Calculations on CaGd$_{2}$O$_{4}$ [Pnma, no. 62] (temperature: 300 K) with r²SCAN yield a frequency below which heat is carried (50%) of 66 cm-1 and a frequency below which heat is carried (90%) of 184 cm-1. With r2SCAN+rVV10, we obtain for Mg2HgTe3 [Cc] (at 300 K) a frequency below which heat is carried (50%) of 18 cm-1 and a frequency below which heat is carried (90%) of 72 cm-1. Calculations on Ba$_{2}$RhTaO$_{6}$ [P6$_{3}$/mmc, no. 194] (temperature: 300 K) with r²SCAN yield a frequency below which heat is carried (50%) of 62 cm-1 and a frequency below which heat is carried (90%) of 231 cm-1. With r2SCAN+U, we obtain for CoPtIrO$_{6}$ [P$\bar{3}$1c, no. 163] (temperature: 300 K) a frequency below which heat is carried (50%) of 81 cm-1 and a frequency below which heat is carried (90%) of 174 cm-1. With r²SCAN, we obtain for IrGe [Pnma, no. 62] (temperature: 300 K) a frequency below which heat is carried (50%) of 46 cm-1 and a frequency below which heat is carried (90%) of 117 cm-1. Calculations on Y$_{2}$FeO$_{5}$ [Pnma, no. 62] (temperature: 300 K) with r2SCAN+U yield a frequency below which heat is carried (50%) of 58 cm-1 and a frequency below which heat is carried (90%) of 181 cm-1. With r2SCAN+rVV10, we obtain for niobium oxytribromide [P$\bar{4}$2$_{1}$m, no. 113] (temperature: 600 K) a frequency below which heat is carried (50%) of 653 cm-1 and a frequency below which heat is carried (90%) of 819 cm-1. Calculations on cubic yttrium oxyfluoride [F$\bar{4}$3m, no. 216] (temperature: 600 K) with r²SCAN yield a frequency below which heat is carried (50%) of 111 cm-1 and a frequency below which heat is carried (90%) of 322 cm-1.